At the PBEsol level, vanadium replacing tin in barium hafnium tin oxide Ba₃HfSn₂O₉ [P3̄m1] (1 in every 6 substituted) shows a total spin moment m_s of the cell of 1 μB and a highest spin magnetic moment among all atomic sites of 0.824 μB. At the TASK level, Hg₂AgBSe₄ [I4̄] shows an electron band mass of 0.06 m₀.